formula, space group, system, lab value, theory, remark, result
Rh15B16IO48, P-1, -, -, B3LYP, -, magnetization M 0.0 μ_B/atom
Na8Ta9N18, P-31m, (2-1-14) surface, -, r2SCAN, -, workfunction 3.9 eV
Cu2Ta4O11, C2/c, -, -, HSE06, -, formation energy per atom -2.5 eV/atom
Zr5TaSb3, Immm, -, -, r2SCAN, -, formation energy per atom -0.7 eV/atom
K5CuO2Se, P4/mmm, -, -, HSEsol, -, volume 26 Å^3/atom
Pt2TlIn, P-6m2, -, -, r2SCAN, -, magnetization M 0.0 μ_B/atom
GaAlO3, R-3, -, -, HSE06, -, volume 9 Å^3/atom
WS2, P63/mmc, -, "band gap = 1.35 eV (indirect, bulk)", HSE06+D3, -, calculated energy gap 1.3 eV
Ta2WB2, P4/mbm, -, -, r2SCAN, -, crystal density 15.49 g/cm³; formation energy with respect to competing phases -24 meV atom⁻¹; E_coh per atom 7.98 eV/atom; density of states at the Fermi energy 0.19 per eV per atom
Tc3Co, R-3m, -, -, r2SCAN, the magnetic order is undecided, magnetization M 0.1 μ_B/atom
Zn10PdO12, C2/m, -, -, HSE06, -, formation energy per atom -1.3 eV/atom
MgTi5Al4, P4/m, -, -, r2SCAN, -, volume 17 Å^3/atom
SiB6CP6, R3m, (0001) surface, -, r²SCAN+rVV10, may be polar, surface energy γ 2.7 J/m2
MnCu2P2, P-3m1, (01-13) surface, -, r2SCAN, -, surface energy γ 0.7 J/m2
Ti32CuC28, R32, -, -, r2SCAN, -, formation energy per atom -0.9 eV/atom
Zn(OH)Cl, Pbca, fluorine-for-oxygen substitution, -, the study of a defect in HSE06 (with r²SCAN+rVV10's lattice and size correction), -, dopant donor level below the CBM (HSE06) 1.36 eV; HSE06 defect acceptor level above the VBM 4.05 eV; HSE06 energy separation between the deepest defect level and the nearest band edge 1.36 eV